Computed values

[r²SCAN] NbB2 (P6/mmm), Y migration by the vacancy mechanism, on Nb's site, paired with a vacancy of Nb: net Bader charge of the Y atom in the transition state = 1.56 e, magnetic moment of Y at the transition state = 0 μ_B, relaxation volume at the saddle point = 9.4 Å3, minimum Y-B distance at the transition state = 2.47 angstrom, minimum Y-Nb distance at the transition state = 3.09 angstrom